{"formula": "Ge3Si", "sg": "P21/m", "xc": "GFN1-xTB (tight binding)", "V/N [Å³/atom]": 23.7}
{"formula": "In4GaBN6", "sg": "P3", "xc": "r2SCAN meta-GGA", "CBM effective mass [m_e]": 0.09}